Simulation summary

harmonic transition-state theory on optB88-vdW//rev-vdW-DF2 predicts that the reaction Ir(hfac)(CO)2* → Ir(CO)2* + hfac* on Ir(211) precovered with 2.2 B per nm² (1.82 nm² cell, hfac: hexafluoroacetylacetonate) (remark: the same calculation in rev-vdW-DF2 missed its lab check on clean surfaces' barriers; DFT didn't follow the whole path; may be too fast, as any rise to the separated fragments isn't counted) has a log₁₀ of the forward rate constant k$_f$ (s⁻¹) at 200 °C of 3.8, a log₁₀ of the forward rate constant k$_f$ (s⁻¹) at 300 °C of 5.4, a log₁₀ of the forward rate constant k$_f$ (s⁻¹) at 400 °C of 6.6 and a log10 of the reactive sticking probability at 300 °C of 0.0.

harmonic transition-state theory on optB88-vdW//rev-vdW-DF2 gives the reaction Rh(MeCp)(chd)* → Rh(chd)* + (MeCp)* on Rh(111) precovered with 10.2 H per nm² (1.57 nm² cell, chd: 1,3-cyclohexadiene) (remark: the same calculation in rev-vdW-DF2 missed its lab check on clean surfaces' barriers; the path may rise further; only an estimate, as no saddle converged; may be too fast, as any rise to the separated fragments isn't counted) a log₁₀ of the forward rate constant k$_f$ (s⁻¹) at 200 °C of 6.5, a log₁₀ of the forward rate constant k$_f$ (s⁻¹) at 300 °C of 7.4 and a log₁₀ of the forward rate constant k$_f$ (s⁻¹) at 400 °C of 8.0.